Simulation summary

With HSE, we obtain for a (010) slab of Li2FrAs (~14 Å thick, indexed on the ordered crystal's axes, outermost Li replaced by Na) an electron affinity (EA) of 1.48 eV.
With PET-OMat-S (machine-learned potential), we obtain for a neutral vanadium vacancy defect (Va(V)) (next to 8 V) in cubic RuV3 [Fm-3m] (32-atom host supercell, Ru-rich regime) an E_form of 1.91 eV.
Calculations on the (110) cubic Na2KP surface [Fm-3m] (10.1 Å thick film) with GGA-PBEsol yield an ionization energy of 2.62 eV.
Calculations on Pb on the Bi site (Pb(Bi)) in cubic BiAuPd2 [Fm-3m] (substitution level 1/8) with r²SCAN yield a DOS near E_F (about ±0.4 eV) of 0.317 states/eV per atom.
Calculations on a two-dimensional (2D) nanosheet of rhombohedral ZnYPS [R-3m] (1L) with rev-vdW-DF2 yield an electron affinity (EA) of 5.36 eV.
Calculations on neutral interstitial Cu (Cu(i)) in tetragonal Cu4LaAsP2 [P4/nmm] (32-atom host supercell) with vdW-DF2 yield a DOS near E_F (about ±0.4 eV) of 0.169 states/eV per atom.
Calculations on a two-dimensional (2D) nanosheet of rhombohedral PtSn2Se6 [R-3] (2 monolayers) with HSEsol yield a calculated bandgap of 1.89 eV.
Calculations on the (100) monoclinic Hf5C4N surface [C2/m] (4.7 Å thick film) with r2SCAN+D3(BJ) yield a work function of 4.35 eV.
Calculations on monoclinic Al6NiCu3Co2 [Pm] with r²SCAN yield a crystallographic density D_x of 6.050 g cm⁻³, an average nearest-neighbor distance ⟨d_NN⟩ of 2.471 Å, a unit-cell parameter a of 6.504 Å, a lattice parameter b of 2.855 Å, a c-axis lattice parameter of 8.224 Å and a cell angle beta (conventional cell) of 108.0 °.
Calculations on the (11-20) rhombohedral CaRbCl3 surface [R3c] (11.3 Å thick film) with HSE yield an ionization energy of 7.98 eV.
With r2SCAN+rVV10, we obtain for neutral interstitial Ga (Ga(i)) in monoclinic Ga5In2As5Sb2 [Cm] (42-atom host supercell) a calculated occupied-unoccupied gap of 0.000 eV.
Calculations on the (11-20) rhombohedral LuNaSe2 surface [R-3m] (4.0 Å thick film) with TASK yield a calculated bandgap of 4.30 eV.
With revTPSS, we obtain for Sc on the Ti site (Sc(Ti)) in AlTi2C MAX phase (substitution level 1/16) a DOS near E_F (about ±0.4 eV) of 0.417 states/eV per atom.
With r²SCAN, we obtain for Au on the Ru site (Au(Ru)) (site 4 of 4) in trigonal CuCo9Ru4 [P3m1] (25% Au-doped) a DOS near E_F (about ±0.4 eV) of 0.897 states/eV per atom, a spin polarisation of the electronic states near the Fermi level of -32.43 %, a net μ_spin per cell of 15.05 Bohr magnetons and a largest local magnetic moment (spin contribution) of 1.958 Bohr magnetons.
With r2SCAN+D3(BJ)-ATM, we obtain for the (010) monoclinic Ga2In3P2As3 surface [Cm] (8.2 Å thick film) a calculated bandgap of 1.43 eV.
Calculations on a two-dimensional (2D) nanosheet of monoclinic Mo2Sn2S5Se3 [Cm] (1L) with TM (remark: doubtful: it includes the strain energy of another functional's geometry) yield a formation energy per atom of -0.45 eV atom⁻¹.
With rev-vdW-DF2, we obtain for the (111) L12 Al3Ti surface (9.1 Å thick film) a work function of 4.45 eV.
With PET-OMat-S (machine-learned potential), we obtain for orthorhombic Cu3Al5Pt4Ta2Ti2 [Fmm2] an isotropic shear modulus μ (Hill approximation) of 50.42 GPa, an E_Hill of 136.5 GPa, a max. Γ phonon freq. (computed cell) of 355.8 cm^-1, a ν_H of 0.354, an isotropic aggregate V_P of 4.550 km/s and a v_t (polycrystal) of 2.163 km/s.
With r2SCAN+D3(BJ), we obtain for a two-dimensional (2D) nanosheet of monoclinic SnVS4 [P2/c] (2 monolayers) an ionization energy of 6.46 eV.
Calculations on the (0001) surface of Co3Ni3Cu [P63/m] (10.0 Å film) with r²SCAN yield a surface energy γ of 2.12 J m⁻².
With r2SCAN+SOC, we obtain for the (010) orthorhombic PdIrHf2 surface [Cmcm] (9.6 Å thick film) a DOS near E_F (about ±0.2 eV) of 0.795 states/eV per atom.
With r²SCAN, we obtain for a neutral Ni-on-Cu antisite (Ni(Cu)) (site 2 of 2) in tetragonal Al2Cu2NiIrTi2 [P-4m2] (32-atom host supercell) an average outward breathing displacement of the defect's nearest neighbours of -0.011 Å and a displacement d_max of the most displaced host atom of 0.042 Å.
With optB88-vdW, we obtain for Na on the Cu site (Na(Cu)) (site 1 of 2) in kesterite ZnCu2GeS4 [I-4] (substitution level 1/10) (remark: doubtful: it includes the strain energy of another functional's geometry) a ΔE_sub of -1.17 eV.
Calculations on Se on the O site (Se(O)) (3-fold site) in fergusonite NbYO4 (substitution level 1/16) with HSE yield a unit-cell parameter a of 7.233 Å, a lattice parameter b of 11.31 Å, a c-axis lattice parameter of 5.157 Å, a mean nearest-neighbor distance d_NN of the dopant site of 2.465 Å and a volume change per atom of 6.578 %.
Calculations on ScAuIn [P-62m] with SOGGA yield a DOS near E_F (about ±0.2 eV) of 0.322 states/eV per atom.
Calculations on Nb15In [Pm-3m] with GGA-PBEsol yield a DOS near E_F (about ±0.4 eV) of 1.076 states/eV per atom.
Calculations on a (110) film of W2IrRh (about 8 Å thick) with HSE yield a calculated bandgap of 0.00 eV.
With r2SCAN+SOC, we obtain for the (010) orthorhombic W6NbTa surface [Imm2] (4.5 Å thick film) a DOS near E_F (about ±0.2 eV) of 1.001 states/eV per atom.
With TM, we obtain for the (001) surface of USb [Fm-3m] (9.1 Å film) a DOS near E_F (about ±0.2 eV) of 1.857 states/eV per atom, a spin polarisation of the electronic states near the Fermi level of 78.87 % and a largest local magnetic moment (spin contribution) of 2.488 Bohr magnetons.
Calculations on Ba on the Sr site (Ba(Sr)) in rhombohedral Pd6Sr2BSi [R-3m] (substitution level 1/8) with SOGGA yield a ΔE_sub of 0.25 eV.
Calculations on monoclinic Hg2MgSTeSe [Cm] with GGA-PBEsol yield a calculated bandgap of 0.00 eV.
Calculations on Al on the Nb site (Al(Nb)) in hexagonal Au2Nb [P6/mmm] (substitution level 1/9) with GGA-PBEsol (remark: doubtful) yield a ΔE_sub of 0.64 eV.